{"formula": "rhombohedral F6MnPt", "sg": "R-3", "case": "+2% uniaxial strain along [11-20]", "xc": "r2SCAN", "highest zone-centre vibration of the computed cell [cm⁻¹]": 587.4, "largest spin moment on one atom [μB]": 4.246, "energy relative to the unstrained cell [meV/atom]": 0.405, "uniaxial stress, positive in tension [GPa]": 0.482}
{"formula": "monoclinic Au2ClHRb4", "sg": "P2/m", "xc": "r2SCAN", "highest zone-centre vibration of the computed cell [cm⁻¹]": 447.5}